Compound & Space group & Case & Theory & Remark & EFS(NH₃ dissociation, adjacent fragments, r²SCAN) [eV] \\
\hline
(011̄8)-oriented Zr₃NbC₂N₂ surface & R3̄m, rhombohedral & - & r2SCAN & on (01−18), N next to Nb, H to N & -0.50 \\
(110)-oriented LaZn₃Ge surface & Cmcm, orthorhombic & - & r2SCAN & on (110), next to La and Zn & -1.01 \\
(103)-oriented Sc₃AsS₂ surface & Immm, orthorhombic & - & r2SCAN & on (103), next to Sc & -0.01 \\
(110)-oriented Mn₂VGe surface & Fm3̄m, cubic & - & r2SCAN & on (110), next to Mn and V & -1.98 \\
(101̄2)-oriented CoCu₃Ga₆ surface & P3m1, trigonal & - & r2SCAN & on the first side of (10−12), N next to Co and Ga, H to Co & -0.78 \\
(101̄1)-oriented Sr₃FeN₃ surface & P6₃/m, hexagonal & - & r2SCAN & on (10−11), N next to Sr, H to N & -1.48 \\
(112)-oriented Re₂FeGe surface & I4̄m2, tetragonal & - & r2SCAN & on (112), N next to Fe and Re, H to Re & -1.26 \\
(100)-oriented Yb₃AlO surface & Pm3̄m, cubic & - & r2SCAN & on the YbAl side of (100), next to Al and Yb & -1.56 \\
Hf2Cu2Ga3 & Cmcm & (112) surface & r2SCAN & on (112), next to Cu and Hf & -1.88 \\
(110)-oriented FeGa₄Al surface & I4/mcm, tetragonal & - & r2SCAN & on the first side of (110), N next to Al and Fe, H to Fe & -0.79 \\
(0001)-oriented Ba₂CuZn surface & P6₃/mmc, hexagonal & - & r2SCAN & on (0001), N next to Ba, H to Ba and Zn & -1.04 \\
Ba4Mg & C2/m & (20-1) surface & r2SCAN & on the first side of (20−1), N next to Ba, H to Ba and Mg & -1.74 \\
(100)-oriented Ba₄O₃ surface & Pm3̄m, cubic & - & r2SCAN & on the BaO side of (100), N next to Ba, H to O & -0.51 \\
BaZnIn3 & I4mm & (001) surface & r2SCAN & on the Ba side of (001), N next to Ba, H to In & -0.30 \\
(010)-oriented Hf₃CN₂ surface & Immm, orthorhombic & - & r2SCAN & on (010), N next to Hf, H to C & -0.60 \\
(130)-oriented Nb₄BeC₂ surface & Cmcm, orthorhombic & - & r2SCAN & on (130), N next to Nb, H to Be and Nb & -2.54 \\